Calculated properties

r²SCAN gives cubic CoO (space group Fm-3m) a maximum on-site magnetic moment of 2.51 μ_B and a μ_0M_s of 0.00 T. Measurements on it find an ordered moment of 3.8 μB (NaCl type, for Co, extrapolated to 0 K).